When Cs₃Ni₂F₇ (Cmmm) is calculated with r2SCAN+U, the mass per unit volume is 4.98 g/cm³.